Simulation summary

Formula	Space group	Theory	Small-sphere absorption in water over the 400–700 nm range [μm²/μm³]	Small-sphere absorption in water over the 700–1350 nm range [μm²/μm³]
SrGeBi	Cmcm, #63	r²SCAN+rVV10	22	5.9
CsInH	R-3m, #166	r²SCAN+rVV10	19	5.3
Ca4Rh7P6	Im-3m, #229	r2SCAN	16	4.8
Zr2CrPd	P4/mmm	r2SCAN	15	4.8
ScMgNiGa	F-43m	r2SCAN	18	7.4
Pd2AgAu3In3	P-62m, #189	r2SCAN	24	2.4
Nb2Ni2Zn	P4/mbm, #127	r2SCAN	10	3.8
LaPt10Bi	Pmmm, #47	r2SCAN	13	3.9
CaRuBN	P4/nmm, #129	r2SCAN	28	3.5
SrRhGe	P4/nmm, #129	r²SCAN+rVV10	23	8.2
Pd4AgBi	C2/m, #12	r2SCAN	19	4.3
Rh5Ir2Pt	I4/mmm, #139	r2SCAN	6.7	1.5
Sr2Cu3AlGe4	P-4m2	r2SCAN	15	7.8
Ta3Rh3Pd2	Pmmm, #47	r2SCAN	10	3.5
LaMg3Pd	P21/m	r2SCAN	22	4.3
Sc4CuC2S	P-6m2, #187	r2SCAN	13	4.7